First-principles data

According to HSE06 hybrid DFT, a Pt<sub>Ge</sub> center in rutile GeO<sub>2</sub> (charge +1, spin 1/2, about D2h symmetry, nucleus: Ge with 6 O at 1.87 to 1.93 Å, 3.47 Å from the atom with the most spin, mean of 4 alike) (remark: the isotropic part lacks core polarization) has a principal ⁷³Ge hyperfine value (smallest in size) of 0.64 MHz, a principal ⁷³Ge hyperfine value (middle in size) of 0.72 MHz and a principal ⁷³Ge hyperfine value (largest in size) of 0.74 MHz.
At the HSE06 hybrid DFT level, a Cu<sub>Ge</sub> center in diamond-cubic Ge (at the measured lattice, charge -1, spin 1, about C3v symmetry, nucleus: Ge with 1 Cu at 2.31 Å and 3 Ge at 2.45 Å, 2.31 Å from the atom with the most spin) (remark: the ground state is unsure; probably depends on the cell's size; sensitive to the k-mesh; rough, as it's sensitive to the k-mesh; the isotropic part lacks core polarization) shows a principal ⁷³Ge hyperfine value (smallest in size) of 5.59 MHz, a principal ⁷³Ge hyperfine value (middle in size) of 5.59 MHz and a principal ⁷³Ge hyperfine value (largest in size) of 5.65 MHz.
At the HSE06 hybrid DFT level, a Fe<sub>Si</sub> center in zinc-blende SiGe (an ordered alloy, charge -2, spin 2, about Td symmetry, nucleus: Ge with 4 Si at 2.39 to 2.40 Å, 6.06 Å from the atom with the most spin, mean of 12 alike) (remark: the isotropic part lacks core polarization) shows a principal ⁷³Ge hyperfine value (smallest in size) of -0.39 MHz, a principal ⁷³Ge hyperfine value (middle in size) of -0.41 MHz and a principal ⁷³Ge hyperfine value (largest in size) of -1.13 MHz.